{"formula": "NbCo3C4", "sg": "Pm-3m, No. 221", "xc": "r²SCAN", "mass per unit volume [g/cm^3]": 7.363, "mean nearest-neighbour (NN) spacing [Å]": 2.077, "cell parameter a [Å]": 4.154, "mean interatomic distance between niobium and its 6 nearest neighbouring atoms [Å]": 2.077, "mean interatomic distance between cobalt and its 6 nearest neighbouring atoms [Å]": 2.077}
{"formula": "PbTiAlSnO6", "sg": "Pm, No. 6", "xc": "GGA-PBEsol", "mass per unit volume [g/cm^3]": 6.763, "mean nearest-neighbour (NN) spacing [Å]": 1.933, "cell parameter a [Å]": 5.670, "cell length b [Å]": 3.695, "c-axis lattice parameter [Å]": 5.928, "angle β between the conventional lattice vectors a and c [deg]": 100.8}
{"formula": "La2Cd3Ga2", "sg": "C2/m, No. 12", "xc": "r²SCAN", "mass per unit volume [g/cm^3]": 7.260, "mean nearest-neighbour (NN) spacing [Å]": 2.935, "cell parameter a [Å]": 11.12, "cell length b [Å]": 4.648, "c-axis lattice parameter [Å]": 7.131, "angle β between the conventional lattice vectors a and c [deg]": 110.5}
{"formula": "W6Nb5MoPt4", "sg": "I-42m, No. 121", "xc": "GGA-PBEsol", "mass per unit volume [g/cm^3]": 15.94, "mean nearest-neighbour (NN) spacing [Å]": 2.793, "cell parameter a [Å]": 5.710, "c-axis lattice parameter [Å]": 15.62, "mean interatomic distance between molybdenum and its 12 nearest neighbouring atoms [Å]": 2.824, "mean interatomic distance between niobium and its 12 nearest neighbouring atoms [Å]": 2.828}
{"formula": "VGe2", "sg": "Fmmm, No. 69", "xc": "r²SCAN", "mass per unit volume [g/cm^3]": 7.508, "mean nearest-neighbour (NN) spacing [Å]": 2.639, "mean interatomic distance between vanadium and its 10 nearest neighbouring atoms [Å]": 2.677}
{"formula": "NiPd3Au3In2", "sg": "Cm", "xc": "r²SCAN", "mass per unit volume [g/cm^3]": 13.52, "mean nearest-neighbour (NN) spacing [Å]": 2.752, "cell parameter a [Å]": 8.565, "cell length b [Å]": 4.142, "c-axis lattice parameter [Å]": 8.509, "angle β between the conventional lattice vectors a and c [deg]": 102.8}
{"formula": "Ag2Ga3Sn3", "sg": "C222, No. 21", "xc": "r²SCAN", "mass per unit volume [g/cm^3]": 7.595, "mean nearest-neighbour (NN) spacing [Å]": 3.041, "mean interatomic distance between gallium and its 12 nearest neighbouring atoms [Å]": 3.107}
{"formula": "Sn4Ge4Se7S", "sg": "P1, No. 1", "xc": "r2SCAN+rVV10", "mass per unit volume [g/cm^3]": 5.564, "mean nearest-neighbour (NN) spacing [Å]": 2.580, "cell parameter a [Å]": 4.560, "cell length b [Å]": 7.877, "c-axis lattice parameter [Å]": 11.22, "mean interatomic distance between sulfur and its 3 nearest neighbouring atoms [Å]": 2.514}
{"formula": "Ba3SiS5", "sg": "P-43m, No. 215", "xc": "HSE", "mass per unit volume [g/cm^3]": 3.545, "mean nearest-neighbour (NN) spacing [Å]": 2.592, "cell parameter a [Å]": 6.551, "⟨d_NN⟩ for S [Å]": 2.352, "experiment": "Ba3SiS5 (Pnma): density 4.04 g/cm³ (X-ray diffraction)"}
{"formula": "Nb4PdPt3Ge4", "sg": "Pm, No. 6", "xc": "r²SCAN", "mass per unit volume [g/cm^3]": 11.72, "mean nearest-neighbour (NN) spacing [Å]": 2.533, "cell parameter a [Å]": 6.530, "cell length b [Å]": 3.883, "c-axis lattice parameter [Å]": 7.564, "angle β between the conventional lattice vectors a and c [deg]": 90.32}
{"formula": "Cs3KRb2S6", "sg": "Imm2", "xc": "r²SCAN", "mass per unit volume [g/cm^3]": 2.776, "mean nearest-neighbour (NN) spacing [Å]": 2.744, "cell parameter a [Å]": 7.236, "cell length b [Å]": 15.13, "c-axis lattice parameter [Å]": 8.753, "mean interatomic distance between rubidium and its 6 nearest neighbouring atoms [Å]": 3.437}
{"formula": "BaSrMgS2I2", "sg": "I4mm, No. 107", "xc": "HSE", "mass per unit volume [g/cm^3]": 4.366, "mean nearest-neighbour (NN) spacing [Å]": 2.874, "cell parameter a [Å]": 4.957, "c-axis lattice parameter [Å]": 17.56, "mean interatomic distance between barium and its 4 nearest neighbouring atoms [Å]": 3.203, "mean interatomic distance between strontium and its 4 nearest neighbouring atoms [Å]": 3.070}
{"formula": "Zr8CrFe2Pt", "sg": "C222, No. 21", "xc": "GGA-PBEsol", "mass per unit volume [g/cm^3]": 8.063, "mean nearest-neighbour (NN) spacing [Å]": 2.688, "cell parameter a [Å]": 5.592, "cell length b [Å]": 8.997, "c-axis lattice parameter [Å]": 8.912, "mean interatomic distance between iron and its 10 nearest neighbouring atoms [Å]": 2.733}
{"formula": "Sn6SiGe3", "sg": "R3m, No. 160", "xc": "r²SCAN", "mass per unit volume [g/cm^3]": 5.348, "mean nearest-neighbour (NN) spacing [Å]": 2.618, "cell parameter a [Å]": 4.388, "c-axis lattice parameter [Å]": 53.53, "mean interatomic distance between germanium and its 4 nearest neighbouring atoms [Å]": 2.646, "mean interatomic distance between silicon and its 4 nearest neighbouring atoms [Å]": 2.593}
{"formula": "Zn4SiGe3As8", "sg": "C2", "xc": "r²SCAN", "mass per unit volume [g/cm^3]": 5.123, "mean nearest-neighbour (NN) spacing [Å]": 2.396, "cell parameter a [Å]": 7.986, "cell length b [Å]": 11.22, "c-axis lattice parameter [Å]": 8.010, "angle β between the conventional lattice vectors a and c [deg]": 90.05}
{"formula": "Zn2Cd3HgS4Se2", "sg": "P1, No. 1", "xc": "HSE", "mass per unit volume [g/cm^3]": 5.347, "mean nearest-neighbour (NN) spacing [Å]": 2.456, "cell parameter a [Å]": 7.109, "cell length b [Å]": 7.129, "c-axis lattice parameter [Å]": 7.149, "mean interatomic distance between mercury and its 4 nearest neighbouring atoms [Å]": 2.614}
{"formula": "Ba2SrCaO4", "sg": "P4/mmm", "xc": "HSE", "mass per unit volume [g/cm^3]": 5.191, "mean nearest-neighbour (NN) spacing [Å]": 2.648, "cell parameter a [Å]": 5.307, "c-axis lattice parameter [Å]": 5.296, "mean interatomic distance between strontium and its 6 nearest neighbouring atoms [Å]": 2.652, "mean interatomic distance between barium and its 6 nearest neighbouring atoms [Å]": 2.652}
{"formula": "ZnCPN", "sg": "Fdd2", "xc": "HSE", "mass per unit volume [g/cm^3]": 2.727, "mean nearest-neighbour (NN) spacing [Å]": 1.531, "cell parameter a [Å]": 12.71, "cell length b [Å]": 16.10, "c-axis lattice parameter [Å]": 5.825, "⟨d_NN⟩ for N [Å]": 1.197}
{"formula": "Co2Cu4AgAl", "sg": "Pmm2, No. 25", "xc": "r²SCAN", "mass per unit volume [g/cm^3]": 8.412, "mean nearest-neighbour (NN) spacing [Å]": 2.540, "cell parameter a [Å]": 2.674, "cell length b [Å]": 3.510, "c-axis lattice parameter [Å]": 10.66, "mean interatomic distance between copper and its 12 nearest neighbouring atoms [Å]": 2.594}
{"formula": "Ga2AlAsTeS2", "sg": "Cm, No. 8", "xc": "r²SCAN", "mass per unit volume [g/cm^3]": 4.258, "mean nearest-neighbour (NN) spacing [Å]": 2.374, "cell parameter a [Å]": 13.26, "cell length b [Å]": 3.855, "c-axis lattice parameter [Å]": 6.745, "angle β between the conventional lattice vectors a and c [deg]": 101.4}
{"formula": "Sr2InGa3S8", "sg": "P222, No. 16", "xc": "HSE", "mass per unit volume [g/cm^3]": 3.673, "mean nearest-neighbour (NN) spacing [Å]": 2.426, "cell parameter a [Å]": 6.107, "cell length b [Å]": 7.457, "c-axis lattice parameter [Å]": 7.503, "mean interatomic distance between indium and its 4 nearest neighbouring atoms [Å]": 2.448}
{"formula": "Ba2Ga2Al2Se5S3", "sg": "P1, No. 1", "xc": "r²SCAN", "mass per unit volume [g/cm^3]": 4.056, "mean nearest-neighbour (NN) spacing [Å]": 2.468, "cell parameter a [Å]": 6.117, "cell length b [Å]": 8.006, "c-axis lattice parameter [Å]": 8.018, "mean interatomic distance between sulfur and its 2 nearest neighbouring atoms [Å]": 2.282}
{"formula": "Au3InSb2", "sg": "Cmcm, No. 63", "xc": "r²SCAN", "mass per unit volume [g/cm^3]": 11.27, "mean nearest-neighbour (NN) spacing [Å]": 2.830, "cell parameter a [Å]": 13.18, "cell length b [Å]": 7.597, "c-axis lattice parameter [Å]": 5.586, "mean interatomic distance between antimony and its 6 nearest neighbouring atoms [Å]": 2.900}
{"formula": "InAlGaBP4", "sg": "Pm, No. 6", "xc": "HSE", "mass per unit volume [g/cm^3]": 3.729, "mean nearest-neighbour (NN) spacing [Å]": 2.197, "cell parameter a [Å]": 6.562, "cell length b [Å]": 3.768, "c-axis lattice parameter [Å]": 6.601, "angle β between the conventional lattice vectors a and c [deg]": 109.1}